mercury zinc selenide (HgZnSe2) (space group #115), p-type carriers | r2SCAN+SOC (remark: The undoped crystal's own electrons and holes change the coefficient by 10 μV/K or more up to 10¹⁸ per cm³ at 600 K and up to 10¹⁹ at 900 K, and the second set's often at heavier doping and lower temperature too. Those values, of which some even have their sign reversed, hang on the gap, and on giving electrons and holes the same relaxation time. r2SCAN usually makes a gap too narrow. HSE06 gives these bands a gap of 0.79 eV) | peak thermoelectric power factor per relaxation time at 300 K for a thermopower magnitude of 100 μV/K or more: 6.5 ×10¹⁰ W/(m K² s) | peak thermoelectric power factor per relaxation time at 600 K for a thermopower magnitude of 100 μV/K or more: 22 ×10¹⁰ W/(m K² s)
calcium carbonate (CaCO3) (space group #150), p-type carriers | r2SCAN+SOC | Seebeck coefficient at 300 K and a carrier concentration of 1e+18 cm⁻³: 759 uV/K | Seebeck coefficient at 300 K and a carrier concentration of 1e+19 cm⁻³: 560 uV/K | Seebeck coefficient at 300 K and a carrier concentration of 1e+20 cm⁻³: 363 uV/K | Seebeck coefficient at 300 K and a carrier concentration of 1e+21 cm⁻³: 174 uV/K
HoBi2O4Br (space group P4/mmm) | r²SCAN | rms displacement of Ho along c at 298 K: 0.087 Å | rms displacement of Ho perpendicular to c at 298 K: 0.069 Å | rms displacement of Bi along c at 298 K: 0.077 Å | rms displacement of Bi perpendicular to c at 298 K: 0.073 Å | rms displacement of O along c at 298 K: 0.094 Å | rms displacement of O perpendicular to c at 298 K: 0.079 Å
BaBiO(BO3) (space group Pnma) | r²SCAN | thermal expansion coefficient along the a axis at 300 K: 29.0 ×10⁻⁶ K⁻¹ | thermal expansion coefficient along the b axis at 300 K: 11.6 ×10⁻⁶ K⁻¹ | coefficient of thermal expansion (CTE) in the c direction at 300 K: 7.9 ×10⁻⁶ K⁻¹; vs measured: BaBiO(BO3) (phase not stated): linear thermal expansion coefficient 11 10⁻⁶/K (polycrystal, crystallized glass sample)
ScP5 (space group P21/m), at 600 K | r²SCAN | phonon thermal conductivity: 4.7 W m⁻¹ K⁻¹ | phonon thermal conductivity of the isotopically pure crystal: 4.7 W m⁻¹ K⁻¹ | phonon thermal conductivity κph in grains of size 100 nm: 3.7 W m⁻¹ K⁻¹ | thermal diffusivity of the lattice: 2.2 mm²/s | constant-volume volumetric heat capacity ρc_v: 2.11 MJ/(m³ K) | heat-capacity-weighted relative anharmonic linewidth (% of phonon frequency): 2.0
Zn2VO3(PO4) (space group #8) | r²SCAN | strongest infrared line wavenumber: 821 cm-1 | highest infrared intensity among the vibrational modes: 1768 km/mol | sum of IR intensities: 10763 km/mol | highest polar longitudinal optical phonon frequency: 1133 cm-1
stannite Cu2CdGeTe4, Cd 3d level, reference: cadmium, in space group 194 | r²SCAN | core-electron binding energy (CEBE) measured from the VB top: 405.24 eV | core-level binding energy shift: 0.04 eV | core-level shift in the initial-state approximation: -0.54 eV | BE shift due to core-hole screening: 0.58 eV
lanthanum gold silicide (La2Au6Si3) (space group #189) | PBEsol+SOC | ωp (E ∥ a): 2.6 eV | plasma energy along the c axis: 3.9 eV
MgBeS2 (space group Cm) | r²SCAN (remark: signs depend on the cell's orientation) | linear EO (Pockels) coefficient r21: -0.08 pm/V | linear EO (Pockels) coefficient r31: -0.05 pm/V | linear EO (Pockels) coefficient r13: -0.04 pm/V | linear EO (Pockels) coefficient r51: -0.02 pm/V
calcium magnesium fluoride (Ca2MgF6) (space group #136), 300 K | r²SCAN | median mean free path of heat-carrying phonons: 7.6 nm | median group velocity vg of the heat carriers: 3.0 km/s | median heat-carrier lifetime: 2.2 ps
indium titanate (In2TiO5) (space group #62), 300 K | r²SCAN | cubic-to-harmonic force ratio in percent at classical thermal displacements: 15 | % of heat-carrying phonon scattering from 4ph processes: 6 | coherences' conductivity κC as a percentage of total lattice thermal conductivity: 15
lithium titanyl phosphate (LiTiO(PO4)) (space group #62), p-type carriers | HSE06+SOC | Seebeck coefficient at 300 K and a carrier concentration of 1e+18 cm⁻³: 687 uV/K | Seebeck coefficient at 300 K and a carrier concentration of 1e+19 cm⁻³: 489 uV/K | Seebeck coefficient at 300 K and a carrier concentration of 1e+20 cm⁻³: 293 uV/K | Seebeck coefficient at 300 K and a carrier concentration of 1e+21 cm⁻³: 115 uV/K